The etch step (*O)2(*S)SiF + HCl(g) → (*O)2SiClF + *SH (HCl breaking the Si-S back bond; S in place of one of the site's O neighbours) on α-cristobalite SiO2(101) with 4.9 single silanols per nm² (1.63 nm² cell) was studied in r2SCAN+rVV10, where its calculated initial thin-slab band gap including surface states equals 5.67 eV, its calculated E_gap (thin slab, incl. surface states, TS) equals 4.49 eV and its calculated E_gap (thin slab, incl. surface states, products adsorbed) equals 5.57 eV.